Computed values

* a-InGaZnO (In:Ga:Zn = 5:1:6), O atom (bonded to 1 Ga and 3 Zn; 3.43 Å from the defect) at an O vacancy holding one H (charge +1; as H on metal; the missing O was bonded to 2 In and 2 Zn; nearest metals Zn at 2.0 Å, In at 2.2 Å, Zn at 2.2 Å, In at 2.3 Å and Ga at 3.7 Å): r²SCAN (remark: such values missed their lab check; a learned potential made the glass) C_Q(¹⁷O) -2.92 MHz, asymmetry parameter of the nuclear quadrupole interaction 0.17
* gas-phase reaction [Sn(OMe)4]2 → 2 Sn(OMe)4: a collision-limit estimate on ωB97M-V//PBE0-D3(BJ) (remark: not checked against measurements) log10 k_∞ (s⁻¹), upper bound, 200 °C 3.7, log10 k_∞ (s⁻¹), upper bound, 300 °C 6.6, log10 k_∞ (s⁻¹), upper bound, 400 °C 8.5
* the gas-phase reaction WF6 + Si(OSiH3)3 → WF5 + SiF(OSiH3)3, second reactant: a molecular model of an E′ centre, which is a threefold Si with an unpaired electron; surface modeled: silica: transition-state theory with Eckart tunneling on ωB97M-V//ωB97X-D3(BJ) (remark: not checked against measurements; overstated, as the saddle lies below the reactants; strong spin-orbit coupling is left out) base-10 logarithm of the high-pressure-limit probability of reaction per collision at 100 °C -4.3, base-10 logarithm of the high-pressure-limit probability of reaction per collision at 200 °C -4.3, base-10 logarithm of the high-pressure-limit probability of reaction per collision at 300 °C -4.3, base-10 logarithm of the high-pressure-limit probability of reaction per collision at 400 °C -4.3
* Si2N2O in the amorphous state, one Ne atom: rev-vdW-DF2 on r2SCAN+rVV10 geometries (remark: not checked against measurements; a learned potential made the glass) insertion energy at the most favorable site (from the gas phase, negative when bound, median across 5 cells) 0.01 eV
* low-density amorphous InGaZnO4 (mass density 4.75 g/cm³) containing an Cl_i defect, charge -1, as a chloride ion, with Cl bonded to In at 2.47 Å, Zn at 2.80 Å: r²SCAN (remark: a learned potential made the glass) highest harmonic LVM wavenumber of the defect in a rigid host 229 cm^-1, Bader charge of that Cl -0.66 e
* one NH3 molecule on free-standing monolayer h-BN with a six-atom hole (one ring) whose 6 rim atoms each carry one H: r2SCAN+rVV10 (remark: r2SCAN+rVV10 missed its lab check on the few such cases measured; the molecule can also react with the sheet) E_ads (physisorption, negative = bound) -0.244 eV
* Cu [Fm-3m], (111) cleavage through a layer of substitutional Ir on Cu sites, 4.52 Ir per nm² or 1 per 4 primitive cells of the plane, neutral cell, cut between atomic planes 2.06 Å apart: r²SCAN (remark: not checked against measurements) rigid ΔW_sep per Ir atom (doped minus pure crystal) 0.30 eV, theoretical cohesive strength for rigid-block separation 24.9 GPa, relative change in peak traction with respect to the pure crystal 11.9 %
* a free-standing (100) film of 6 cation layers cut from monoclinic (P21/c) HfO2, at -3% biaxial strain, bare: one-shot HSE06 on r2SCAN+rVV10 orbitals and geometries (remark: not checked against measurements) specific surface energy (mean of both faces, relative to the equally strained crystal) 1.91 J/m^2, E_rel (ref. bulk m-phase, P21/c, at zero strain) 597.6 meV per cation, relative energy of the identically strained bulk counterpart (unstrained monoclinic P21/c bulk taken as zero) 88.4 meV per cation
* gas-phase reaction LaCl2(SH) → LaCl2 + SH: a collision-limit estimate on r2SCAN-D4//PBE0-D3(BJ) (remark: not checked against measurements) log10 k_∞ (s⁻¹), upper bound, 200 °C -25.8, log10 k_∞ (s⁻¹), upper bound, 300 °C -18.4, log10 k_∞ (s⁻¹), upper bound, 400 °C -13.1
* the reaction TiCpCl3(g) + 4 Al(CH3)3(g) → Al3Ti(s) + AlCl3(g) + 17/5 CpH(g) + 103/10 H2(g): ωB97M-V with measured sublimation enthalpies and rev-vdW-DF2's formation energy of the solid (remark: this method missed its lab check) heat of reaction at 298 K (ΔH) 5.79 eV
* amorphous In-Zn-O with In:Zn = 1:1, Zn atom (bonded to 4 O; 2.64 Å from the defect) at interstitial H (charge -1; as H on metal; nearest metals Zn at 1.6 Å, In at 2.1 Å, In at 2.3 Å, Zn at 2.6 Å and Zn at 3.1 Å): LAK on r2SCAN geometries (remark: such values missed their lab check; a learned potential made the glass; usually not the lowest form at this charge; includes a lasting rearrangement of the glass) ⁶⁷Zn C_Q 18.3 MHz
* Rh7Mg4As6 [Im-3m], r2SCAN structure: r2SCAN + SOC ballistic conductance per unit area across the (001) plane 0.242 ×10¹⁵ S/m², ballistic conductance per unit area across the (110) plane 0.258 ×10¹⁵ S/m², ballistic conductance per unit area across the (111) plane 0.266 ×10¹⁵ S/m²
* the gas-phase dissociation Nb(NtBu)(OH)3⁺ → Nb(OH)3⁺ + NtBu: ωB97M-V//ωB97X-D3(BJ) (remark: not checked against measurements) dissociation energy D_0 3.55 eV
* amorphous In-Ga-O with In:Ga = 3:1, O atom (bonded to 4 In; to 3 In without the defect; 3.73 Å from the defect) at an O vacancy holding one H (charge -1; as H on metal; the missing O was bonded to 2 In and 1 Ga; nearest metals In at 2.0 Å, In at 2.0 Å, In at 3.4 Å, In at 3.4 Å and In at 3.5 Å): r²SCAN (remark: not checked against measurements; a learned potential made the glass; metals trap two of the electrons, and in HSE06 such forms are almost never as stable as charge +1; without the cell's charged background, about 0.2 eV higher per unit of positive charge; with the core hole its sign may differ) O 1s XPS binding energy shift (initial-state approximation) referenced to the mean of all O sites in the defect-free film -0.28 eV, initial-state O 1s core-level binding energy shift relative to the same atom in the defect-free structure 0.21 eV
* F + Zr system (two neutral atoms in free space), lowest electronic state found, head-on collision, by centre-of-mass energy: scalar-relativistic Hartree-Fock (remark: not checked against measurements) minimum internuclear distance at a collision energy of 1000 eV 0.4502 Å, minimum internuclear distance at a collision energy of 3000 eV 0.294 Å
* polar orthorhombic (Pca21) ZrO2 with Ca on 3.12% of the cation sites and compensating vacancies on 1.56% of the O sites, clamped to the polar phase's (001) plane at -2% biaxial strain, in its own lowest orientation, one quasi-random Zr31CaO63 cell: DFT-LDA (remark: not checked against measurements) energy relative to the polar orthorhombic Pca2_1 film -25.2 meV per formula unit